Relaxed structures from a DFT study of Be on Si's site next to N on C's site in SiC (P63mc)

They can include metastable forms and reference structures, such as a clean host or a free molecule. Learned potentials proposed many of the starting structures, and made any amorphous part.

A periodic cell (BeC199NSi199, net moment 1 μB), relaxed in r2SCAN:
400
Lattice="15.3894 0 0 -7.6947 13.3276 0 0 0 20.1543" pbc="T T T"
Si 0 0.002 0.003
Si 3.077 0.001 0.001
Si 6.155 0 0
Si 9.233 0 0
Si 12.311 0.001 0.001
Si -1.539 2.666 0.002
Si 1.538 2.666 0.002
Si 4.616 2.666 0.001
Si 7.694 2.666 0
Si 10.773 2.666 0.001
Si -3.078 5.331 0
Si 0 5.33 0
Si 3.078 5.331 0
Si 6.155 5.331 0
Si 9.233 5.331 0
Si -4.617 7.997 0
Si -1.539 7.996 -0.001
Si 1.539 7.996 -0.001
Si 4.617 7.997 0
Si 7.694 7.997 0
Si -6.156 10.663 0
Si -3.078 10.663 0
Si 0 10.662 -0.001
Si 3.078 10.663 0
Si 6.156 10.663 0
C 0 0.003 1.891
C 3.077 0.001 1.89
C 6.155 0 1.89
C 9.233 0 1.89
C 12.312 0.001 1.89
C -1.539 2.666 1.889
C 1.538 2.666 1.889
C 4.616 2.666 1.889
C 7.694 2.666 1.889
C 10.773 2.666 1.889
C -3.078 5.331 1.889
C 0 5.33 1.888
C 3.078 5.331 1.889
C 6.156 5.331 1.889
C 9.233 5.331 1.889
C -4.617 7.997 1.889
C -1.54 7.997 1.888
C 1.539 7.997 1.888
C 4.617 7.997 1.889
C 7.694 7.998 1.889
C -6.156 10.664 1.889
C -3.078 10.663 1.889
C 0 10.662 1.889
C 3.078 10.663 1.889
C 6.156 10.664 1.889
Si 0 1.781 2.53
Si 3.075 1.78 2.526
Si 6.155 1.778 2.521
Si 9.234 1.778 2.521
Si 12.313 1.78 2.526
Si -1.54 4.441 2.523
Si 1.539 4.441 2.523
Si 4.617 4.442 2.52
Si 7.694 4.443 2.52
Si 10.772 4.442 2.52
Si -3.079 7.107 2.519
Si 0 7.107 2.516
Si 3.078 7.107 2.519
Si 6.156 7.108 2.519
Si 9.233 7.108 2.519
Si -4.618 9.774 2.52
Si -1.539 9.773 2.519
Si 1.539 9.773 2.519
Si 4.617 9.774 2.52
Si 7.694 9.775 2.52
Si -6.157 12.442 2.521
Si -3.079 12.441 2.521
Si 0 12.439 2.52
Si 3.079 12.441 2.521
Si 6.156 12.442 2.521
C 0 1.782 4.421
C 3.074 1.781 4.418
C 6.155 1.777 4.417
C 9.234 1.777 4.417
C 12.315 1.781 4.418
C -1.541 4.443 4.414
C 1.54 4.443 4.414
C 4.617 4.443 4.415
C 7.694 4.442 4.415
C 10.772 4.443 4.415
C -3.08 7.108 4.414
C 0 7.111 4.41
C 3.079 7.108 4.414
C 6.156 7.108 4.415
C 9.233 7.108 4.415
C -4.618 9.774 4.416
C -1.54 9.773 4.416
C 1.539 9.773 4.416
C 4.618 9.774 4.416
C 7.694 9.775 4.415
C -6.157 12.441 4.416
C -3.079 12.44 4.417
C 0 12.438 4.416
C 3.079 12.44 4.417
C 6.156 12.441 4.416
Si 0 0.009 5.04
Si 3.074 0.007 5.04
Si 6.154 0 5.039
Si 9.234 0 5.039
Si 12.315 0.007 5.04
Si 4.613 2.665 5.042
Si 7.694 2.665 5.039
Si 10.776 2.665 5.042
Si -3.077 5.329 5.038
Si 0 5.316 5.043
Si 3.076 5.329 5.038
Si 6.155 5.331 5.038
Si 9.234 5.331 5.038
Si -4.618 7.997 5.037
Si -1.54 7.991 5.038
Si 1.539 7.991 5.038
Si 4.618 7.997 5.037
Si 7.694 7.998 5.037
Si -6.157 10.666 5.038
Si -3.08 10.663 5.038
Si 0 10.66 5.039
Si 3.08 10.663 5.038
Si 6.156 10.666 5.038
Si -1.53 2.673 5.077
Si 1.529 2.673 5.077
C 0 0.009 6.928
C 3.075 0.005 6.931
C 6.155 -0.001 6.929
C 9.233 -0.001 6.929
C 12.314 0.005 6.931
C -1.539 2.687 6.942
C 1.539 2.687 6.942
C 4.621 2.67 6.932
C 7.694 2.667 6.929
C 10.768 2.67 6.932
C 3.086 5.33 6.926
C 6.158 5.332 6.928
C 9.231 5.332 6.928
C 12.303 5.33 6.926
C 0 5.399 6.9
C -1.541 7.995 6.928
C 1.541 7.995 6.928
C 4.62 7.997 6.928
C 7.694 7.999 6.928
C 10.769 7.997 6.928
C -6.158 10.666 6.928
C -3.079 10.663 6.928
C 0 10.659 6.929
C 3.079 10.663 6.928
C 6.157 10.666 6.928
Si 3.056 3.544 7.549
Si 12.333 3.544 7.549
Si 1.527 0.924 7.551
Si 4.614 0.893 7.555
Si 7.694 0.89 7.557
Si 10.774 0.893 7.555
Si 13.861 0.924 7.551
Be 0 3.434 7.585
Si 6.154 3.554 7.556
Si 9.234 3.554 7.556
Si -1.543 6.191 7.556
Si 1.543 6.191 7.556
Si 4.619 6.217 7.556
Si 7.694 6.22 7.557
Si 10.77 6.217 7.556
Si -3.084 8.881 7.56
Si 0 8.878 7.558
Si 3.083 8.882 7.56
Si 6.157 8.888 7.557
Si 9.232 8.888 7.557
Si -4.623 11.556 7.558
Si -1.54 11.55 7.558
Si 1.539 11.55 7.558
Si 4.622 11.556 7.558
Si 7.694 11.561 7.556
C 1.524 0.908 9.453
C 4.614 0.89 9.453
C 7.694 0.889 9.454
C 10.775 0.89 9.453
C 13.865 0.908 9.453
N 0 3.547 9.513
C 3.056 3.557 9.454
C 6.151 3.555 9.454
C 9.238 3.555 9.454
C 12.333 3.557 9.454
C -1.532 6.192 9.452
C 1.532 6.192 9.452
C 4.616 6.219 9.454
C 7.694 6.22 9.454
C 10.773 6.219 9.454
C -3.076 8.879 9.454
C 0 8.878 9.453
C 3.076 8.879 9.454
C 6.155 8.886 9.454
C 9.233 8.886 9.454
C -1.539 11.549 9.454
C 1.539 11.549 9.454
C -4.621 11.556 9.454
C 4.62 11.556 9.454
C 7.694 11.555 9.453
Si 0 0.002 10.077
Si 3.073 0.01 10.075
Si 6.154 0.001 10.075
Si 9.235 0.001 10.075
Si 12.316 0.01 10.075
Si -1.526 2.675 10.071
Si 1.525 2.675 10.071
Si 4.608 2.666 10.075
Si 7.694 2.666 10.076
Si 10.781 2.666 10.075
Si 0 5.306 10.067
Si 3.081 5.328 10.079
Si 6.156 5.331 10.077
Si 9.233 5.331 10.077
Si 12.308 5.328 10.079
Si -1.535 7.985 10.075
Si 1.535 7.986 10.075
Si 4.618 7.995 10.077
Si 7.694 7.997 10.077
Si 10.771 7.995 10.077
Si -6.157 10.664 10.077
Si -3.079 10.662 10.076
Si 0 10.659 10.075
Si 3.078 10.662 10.076
Si 6.157 10.664 10.077
C 0 0 11.967
C 3.075 0.002 11.964
C 6.155 0 11.965
C 9.234 0 11.965
C 12.314 0.002 11.964
C -1.532 2.67 11.956
C 1.531 2.67 11.956
C 4.615 2.666 11.965
C 7.694 2.666 11.966
C 10.774 2.666 11.965
C -3.079 5.331 11.967
C 0 5.32 11.953
C 3.079 5.331 11.967
C 6.156 5.331 11.967
C 9.233 5.331 11.967
C -4.618 7.996 11.966
C -1.539 7.992 11.963
C 1.539 7.992 11.963
C 4.617 7.996 11.966
C 7.694 7.997 11.966
C -6.156 10.663 11.966
C -3.079 10.661 11.965
C 0 10.66 11.964
C 3.078 10.661 11.965
C 6.156 10.663 11.966
Si 0 1.775 12.598
Si 3.076 1.778 12.592
Si 6.155 1.777 12.595
Si 9.234 1.777 12.595
Si 12.313 1.778 12.592
Si -1.541 4.443 12.598
Si 1.541 4.443 12.598
Si 4.618 4.443 12.598
Si 7.694 4.442 12.597
Si 10.771 4.443 12.598
Si -3.08 7.107 12.597
Si 0 7.104 12.59
Si 3.079 7.107 12.597
Si 6.156 7.108 12.597
Si 9.233 7.108 12.597
Si -4.618 9.773 12.597
Si -1.539 9.772 12.594
Si 1.539 9.772 12.594
Si 4.617 9.773 12.597
Si 7.694 9.774 12.597
Si -6.156 12.439 12.597
Si -3.079 12.44 12.595
Si 0 12.439 12.595
Si 3.078 12.44 12.595
Si 6.156 12.439 12.597
C 0 1.777 14.491
C 3.075 1.778 14.488
C 6.155 1.777 14.491
C 9.234 1.777 14.491
C 12.314 1.778 14.488
C -1.539 4.442 14.491
C 1.538 4.442 14.491
C 4.617 4.443 14.492
C 7.694 4.442 14.492
C 10.772 4.443 14.492
C -3.079 7.108 14.492
C 0 7.105 14.487
C 3.078 7.108 14.492
C 6.156 7.108 14.493
C 9.233 7.108 14.493
C -4.617 9.774 14.492
C -1.539 9.772 14.49
C 1.539 9.772 14.49
C 4.617 9.774 14.492
C 7.694 9.774 14.493
C -6.156 12.439 14.492
C -3.079 12.439 14.49
C 0 12.439 14.491
C 3.078 12.439 14.49
C 6.156 12.439 14.492
Si 0 0 15.116
Si 3.077 0 15.114
Si 6.155 0 15.114
Si 9.234 0 15.114
Si 12.312 0 15.114
Si -1.539 2.666 15.116
Si 1.538 2.666 15.116
Si 4.616 2.666 15.114
Si 7.694 2.665 15.115
Si 10.773 2.666 15.114
Si -3.079 5.331 15.116
Si 0 5.33 15.116
Si 3.078 5.331 15.116
Si 6.156 5.331 15.116
Si 9.233 5.331 15.116
Si -4.618 7.997 15.116
Si -1.539 7.995 15.114
Si 1.539 7.995 15.114
Si 4.617 7.997 15.116
Si 7.694 7.997 15.116
Si -6.156 10.662 15.116
Si -3.078 10.662 15.114
Si 0 10.661 15.114
Si 3.078 10.662 15.114
Si 6.156 10.662 15.116
C 0 0.001 17.004
C 3.078 0.001 17.003
C 6.155 0 17.004
C 9.233 0 17.004
C 12.311 0.001 17.003
C -1.539 2.666 17.004
C 1.539 2.666 17.004
C 4.616 2.665 17.003
C 7.694 2.665 17.004
C 10.773 2.665 17.003
C -3.078 5.331 17.004
C 0 5.331 17.004
C 3.078 5.331 17.004
C 6.156 5.331 17.005
C 9.233 5.331 17.005
C -4.617 7.997 17.004
C -1.539 7.996 17.003
C 1.538 7.996 17.003
C 4.617 7.997 17.004
C 7.694 7.997 17.005
C -6.156 10.663 17.005
C -3.078 10.662 17.004
C 0 10.662 17.003
C 3.077 10.662 17.004
C 6.155 10.663 17.005
Si 1.539 0.889 17.636
Si 4.617 0.889 17.635
Si 7.694 0.888 17.635
Si 10.772 0.889 17.635
Si 13.85 0.889 17.636
Si 0 3.554 17.636
Si 3.078 3.554 17.636
Si 6.155 3.554 17.635
Si 9.233 3.554 17.635
Si 12.311 3.554 17.636
Si -1.539 6.219 17.635
Si 1.539 6.219 17.635
Si 4.617 6.22 17.636
Si 7.694 6.22 17.636
Si 10.772 6.22 17.636
Si -3.078 8.885 17.634
Si 0 8.885 17.634
Si 3.077 8.885 17.634
Si 6.156 8.886 17.636
Si 9.233 8.886 17.636
Si -4.617 11.551 17.635
Si -1.539 11.551 17.635
Si 1.539 11.551 17.635
Si 4.616 11.551 17.635
Si 7.694 11.551 17.636
C 1.539 0.889 19.531
C 4.617 0.889 19.531
C 7.694 0.889 19.531
C 10.772 0.889 19.531
C 13.85 0.889 19.531
C 0 3.554 19.53
C 3.078 3.554 19.531
C 6.155 3.554 19.531
C 9.234 3.554 19.531
C 12.311 3.554 19.531
C -1.539 6.219 19.53
C 1.539 6.219 19.53
C 4.617 6.22 19.531
C 7.694 6.22 19.531
C 10.772 6.22 19.531
C -3.078 8.885 19.53
C 0 8.885 19.53
C 3.078 8.885 19.53
C 6.155 8.886 19.531
C 9.233 8.886 19.531
C -4.617 11.551 19.531
C -1.539 11.551 19.53
C 1.539 11.551 19.53
C 4.616 11.551 19.531
C 7.694 11.552 19.531

A periodic cell (BeC199NSi199, charge -1), relaxed in r2SCAN:
400
Lattice="15.3894 0 0 -7.6947 13.3276 0 0 0 20.1543" pbc="T T T"
Si 0 0.002 0.004
Si 3.077 0.001 0.003
Si 6.155 0 0.002
Si 9.234 0 0.002
Si 12.312 0.001 0.003
Si -1.538 2.666 0.006
Si 1.538 2.666 0.006
Si 4.616 2.666 0.003
Si 7.694 2.666 0.002
Si 10.773 2.666 0.003
Si -3.077 5.331 0.004
Si 0 5.33 0.006
Si 3.076 5.331 0.004
Si 6.155 5.331 0.002
Si 9.234 5.331 0.002
Si -4.617 7.997 0.002
Si -1.539 7.996 0.003
Si 1.538 7.996 0.003
Si 4.616 7.997 0.002
Si 7.694 7.997 0.001
Si -6.156 10.663 0.002
Si -3.078 10.662 0.002
Si 0 10.662 0.002
Si 3.078 10.662 0.002
Si 6.155 10.663 0.002
C 0 0.002 1.89
C 3.077 0.001 1.889
C 6.155 0 1.889
C 9.234 0 1.889
C 12.311 0.001 1.889
C -1.539 2.666 1.89
C 1.538 2.666 1.89
C 4.616 2.666 1.889
C 7.694 2.666 1.889
C 10.773 2.666 1.889
C -3.077 5.331 1.89
C 0 5.331 1.89
C 3.076 5.331 1.89
C 6.155 5.331 1.889
C 9.234 5.331 1.889
C -4.617 7.997 1.889
C -1.539 7.996 1.889
C 1.538 7.996 1.889
C 4.616 7.997 1.889
C 7.694 7.997 1.889
C -6.156 10.663 1.889
C -3.078 10.662 1.889
C 0 10.662 1.889
C 3.077 10.662 1.889
C 6.155 10.663 1.889
Si 0 1.781 2.534
Si 3.075 1.779 2.528
Si 6.154 1.778 2.523
Si 9.235 1.778 2.523
Si 12.314 1.779 2.528
Si -1.536 4.441 2.534
Si 1.536 4.441 2.534
Si 4.615 4.442 2.523
Si 7.694 4.443 2.522
Si 10.774 4.442 2.524
Si -3.077 7.107 2.523
Si 0 7.105 2.528
Si 3.076 7.107 2.523
Si 6.155 7.108 2.521
Si 9.234 7.108 2.521
Si -4.617 9.774 2.522
Si -1.539 9.772 2.523
Si 1.539 9.772 2.523
Si 4.617 9.774 2.522
Si 7.694 9.774 2.521
Si -6.157 12.441 2.523
Si -3.08 12.44 2.523
Si 0 12.439 2.522
Si 3.079 12.44 2.523
Si 6.156 12.441 2.523
C 0 1.779 4.42
C 3.076 1.778 4.414
C 6.155 1.778 4.416
C 9.234 1.778 4.416
C 12.313 1.778 4.415
C -1.537 4.442 4.42
C 1.537 4.442 4.42
C 4.616 4.443 4.416
C 7.694 4.443 4.416
C 10.773 4.443 4.416
C -3.078 7.108 4.416
C 0 7.106 4.415
C 3.077 7.108 4.416
C 6.155 7.108 4.415
C 9.233 7.108 4.415
C -4.617 9.774 4.416
C -1.54 9.773 4.416
C 1.539 9.773 4.416
C 4.617 9.774 4.416
C 7.694 9.774 4.415
C -6.156 12.44 4.416
C -3.079 12.439 4.416
C 0 12.439 4.416
C 3.078 12.439 4.416
C 6.156 12.44 4.416
Si 0 0.009 5.043
Si 3.076 0.006 5.044
Si 6.154 0.001 5.039
Si 9.235 0.001 5.039
Si 12.313 0.006 5.044
Si 4.61 2.665 5.044
Si 7.694 2.665 5.04
Si 10.779 2.665 5.044
Si -3.071 5.327 5.043
Si 3.07 5.327 5.043
Si 6.153 5.33 5.039
Si 9.236 5.33 5.039
Si -4.615 7.995 5.039
Si -1.535 7.992 5.044
Si 1.535 7.992 5.044
Si 4.614 7.995 5.039
Si 7.694 7.997 5.038
Si -6.156 10.665 5.039
Si -3.078 10.662 5.04
Si 0 10.661 5.039
Si 3.077 10.662 5.04
Si 6.155 10.665 5.039
Si -1.532 2.67 5.085
Si 1.531 2.67 5.085
Si 0 5.323 5.085
C 0 0.001 6.928
C 6.155 0.001 6.929
C 9.234 0.001 6.929
C -1.54 2.666 6.937
C 1.539 2.666 6.937
C 4.618 2.67 6.932
C 7.694 2.668 6.93
C 10.771 2.67 6.932
C -3.077 5.331 6.928
C 0 5.332 6.937
C 3.077 5.331 6.928
C 6.155 5.332 6.928
C 9.234 5.332 6.928
C -4.618 7.996 6.928
C -1.544 7.996 6.932
C 1.543 7.996 6.932
C 4.617 7.996 6.928
C 7.694 7.997 6.928
C -6.157 10.662 6.928
C -3.08 10.661 6.93
C 0 10.662 6.929
C 3.079 10.661 6.93
C 6.157 10.662 6.928
C -4.62 13.325 6.932
C 4.62 13.325 6.932
Si 1.529 0.93 7.54
Si 13.86 0.93 7.54
Si 3.037 3.542 7.54
Si 12.352 3.542 7.54
Be 0 3.554 7.454
Si -1.509 6.19 7.54
Si 1.508 6.19 7.54
Si 4.61 0.893 7.552
Si 7.694 0.89 7.555
Si 10.779 0.893 7.552
Si 6.15 3.553 7.554
Si 9.239 3.553 7.554
Si 4.608 6.215 7.553
Si 7.694 6.219 7.555
Si 10.781 6.215 7.553
Si -3.075 8.881 7.554
Si 0 8.877 7.552
Si 3.074 8.881 7.554
Si 6.155 8.886 7.555
Si 9.234 8.886 7.555
Si -4.619 11.556 7.554
Si -1.54 11.55 7.555
Si 1.54 11.55 7.555
Si 4.618 11.556 7.554
Si 7.694 11.561 7.553
C 1.523 0.91 9.451
C 4.613 0.891 9.452
C 7.694 0.889 9.453
C 10.776 0.891 9.452
C 13.866 0.91 9.451
C 3.051 3.558 9.451
C 6.149 3.555 9.453
C 9.24 3.555 9.453
C 12.337 3.558 9.451
C -1.529 6.195 9.451
C 1.529 6.195 9.451
C 4.614 6.219 9.453
C 7.694 6.219 9.453
C 10.774 6.219 9.453
C -3.076 8.88 9.453
C 0 8.881 9.452
C 3.075 8.88 9.453
C 6.155 8.886 9.453
C 9.234 8.886 9.453
C -4.621 11.556 9.453
C -1.54 11.551 9.453
C 1.539 11.551 9.453
C 4.62 11.556 9.453
C 7.694 11.553 9.453
N 0 3.554 9.561
Si 0 0.005 10.071
Si 3.068 0.012 10.07
Si 6.153 0.002 10.072
Si 9.236 0.002 10.072
Si 12.321 0.012 10.07
Si -1.514 2.68 10.066
Si 1.514 2.68 10.066
Si 4.602 2.668 10.07
Si 7.694 2.667 10.073
Si 10.787 2.668 10.07
Si -3.074 5.329 10.071
Si 0 5.302 10.066
Si 3.074 5.329 10.071
Si 6.153 5.331 10.073
Si 9.236 5.331 10.073
Si -4.616 7.995 10.073
Si -1.534 7.983 10.07
Si 1.533 7.983 10.07
Si 4.615 7.995 10.073
Si 7.694 7.997 10.074
Si -6.157 10.664 10.073
Si -3.079 10.662 10.073
Si 0 10.659 10.072
Si 3.079 10.662 10.073
Si 6.157 10.664 10.073
C 0 0 11.965
C 3.075 0.002 11.963
C 6.155 0.001 11.964
C 9.234 0.001 11.964
C 12.313 0.002 11.963
C -1.534 2.669 11.959
C 1.534 2.669 11.959
C 4.614 2.667 11.963
C 7.694 2.666 11.964
C 10.775 2.667 11.963
C -3.078 5.331 11.965
C 0 5.325 11.959
C 3.078 5.331 11.965
C 6.155 5.331 11.965
C 9.234 5.331 11.965
C -4.617 7.997 11.965
C -1.539 7.994 11.963
C 1.538 7.994 11.963
C 4.617 7.997 11.965
C 7.694 7.997 11.966
C -6.156 10.662 11.965
C -3.079 10.662 11.964
C 0 10.662 11.964
C 3.078 10.662 11.964
C 6.156 10.662 11.965
Si 0 1.777 12.595
Si 3.074 1.779 12.591
Si 6.154 1.778 12.592
Si 9.235 1.778 12.592
Si 12.314 1.779 12.591
Si -1.539 4.443 12.595
Si 1.539 4.443 12.595
Si 4.616 4.443 12.594
Si 7.694 4.443 12.594
Si 10.773 4.443 12.594
Si -3.078 7.107 12.594
Si 0 7.105 12.591
Si 3.077 7.107 12.594
Si 6.155 7.108 12.595
Si 9.234 7.108 12.595
Si -4.617 9.774 12.594
Si -1.539 9.772 12.592
Si 1.539 9.772 12.592
Si 4.617 9.774 12.594
Si 7.694 9.774 12.595
Si -6.157 12.44 12.594
Si -3.08 12.44 12.592
Si 0 12.439 12.592
Si 3.079 12.44 12.592
Si 6.156 12.44 12.594
C 0 1.777 14.492
C 3.076 1.778 14.489
C 6.155 1.778 14.49
C 9.234 1.778 14.49
C 12.313 1.778 14.489
C -1.539 4.443 14.492
C 1.539 4.443 14.492
C 4.617 4.443 14.491
C 7.694 4.443 14.491
C 10.772 4.443 14.491
C -3.078 7.108 14.491
C 0 7.106 14.489
C 3.078 7.108 14.491
C 6.156 7.108 14.492
C 9.233 7.108 14.492
C -4.617 9.774 14.491
C -1.539 9.773 14.49
C 1.539 9.773 14.49
C 4.617 9.774 14.491
C 7.694 9.774 14.492
C -6.156 12.439 14.491
C -3.079 12.44 14.49
C 0 12.439 14.49
C 3.078 12.44 14.49
C 6.156 12.439 14.491
Si 0 0 15.115
Si 3.077 0.001 15.113
Si 6.155 0 15.113
Si 9.234 0 15.113
Si 12.312 0.001 15.113
Si -1.539 2.666 15.115
Si 1.538 2.666 15.115
Si 4.616 2.666 15.113
Si 7.694 2.666 15.113
Si 10.773 2.666 15.113
Si -3.078 5.331 15.115
Si 0 5.331 15.115
Si 3.078 5.331 15.115
Si 6.155 5.331 15.114
Si 9.233 5.331 15.114
Si -4.617 7.997 15.114
Si -1.539 7.996 15.113
Si 1.538 7.996 15.113
Si 4.616 7.997 15.114
Si 7.694 7.997 15.115
Si -6.156 10.662 15.114
Si -3.078 10.662 15.113
Si 0 10.662 15.113
Si 3.078 10.662 15.113
Si 6.155 10.662 15.114
C 0 0 17.004
C 3.077 0.001 17.003
C 6.155 0 17.003
C 9.233 0 17.003
C 12.311 0.001 17.003
C -1.539 2.666 17.004
C 1.539 2.666 17.004
C 4.616 2.666 17.003
C 7.694 2.666 17.003
C 10.773 2.666 17.003
C -3.078 5.331 17.004
C 0 5.331 17.004
C 3.078 5.331 17.004
C 6.155 5.331 17.004
C 9.233 5.331 17.004
C -4.617 7.997 17.004
C -1.539 7.997 17.003
C 1.538 7.997 17.003
C 4.616 7.997 17.004
C 7.694 7.997 17.004
C -6.156 10.662 17.004
C -3.078 10.662 17.003
C 0 10.662 17.003
C 3.077 10.662 17.003
C 6.156 10.662 17.004
Si 1.539 0.889 17.637
Si 4.616 0.889 17.636
Si 7.694 0.889 17.635
Si 10.772 0.889 17.636
Si 13.85 0.889 17.637
Si 0 3.554 17.638
Si 3.077 3.554 17.637
Si 6.155 3.554 17.635
Si 9.234 3.554 17.635
Si 12.312 3.554 17.637
Si -1.539 6.22 17.637
Si 1.538 6.22 17.637
Si 4.616 6.22 17.636
Si 7.694 6.22 17.636
Si 10.773 6.22 17.636
Si -3.078 8.885 17.635
Si 0 8.885 17.636
Si 3.077 8.885 17.635
Si 6.155 8.885 17.636
Si 9.234 8.885 17.636
Si -4.617 11.551 17.635
Si -1.539 11.551 17.635
Si 1.539 11.551 17.635
Si 4.616 11.551 17.635
Si 7.694 11.551 17.636
C 1.539 0.889 19.531
C 4.617 0.889 19.53
C 7.694 0.889 19.53
C 10.772 0.889 19.53
C 13.85 0.889 19.531
C 0 3.554 19.531
C 3.077 3.554 19.531
C 6.155 3.554 19.53
C 9.233 3.554 19.53
C 12.312 3.554 19.531
C -1.539 6.22 19.531
C 1.538 6.22 19.531
C 4.616 6.22 19.531
C 7.694 6.22 19.531
C 10.773 6.22 19.531
C -3.078 8.885 19.53
C 0 8.885 19.53
C 3.077 8.885 19.53
C 6.155 8.885 19.531
C 9.233 8.885 19.531
C -4.617 11.551 19.53
C -1.539 11.551 19.53
C 1.539 11.551 19.53
C 4.616 11.551 19.53
C 7.694 11.551 19.531
